## reduced-density amorphous InGaZnO4 (ρ = 5.53 g cm⁻³), O atom (bonded to 2 In, 1 Ga and 1 Zn at 1.87 to 2.16 Å), pristine structure from quench run 1
r2SCAN meta-GGA results
remark: such values missed their lab check; a learned potential made the glass
¹⁷O quadrupole coupling constant (C_Q): -2.32 MHz
quadrupolar asymmetry: 0.72